[DFT-PBEsol] rhombohedral AlBAsSb (space group R3m): volume = 20.6 Å³/atom
[PET-OMat-S (machine-learned potential)] tetragonal CaNiSiGe2 (space group I4mm): lowest optical phonon at the zone centre (negative if imaginary) = 123.2 cm⁻¹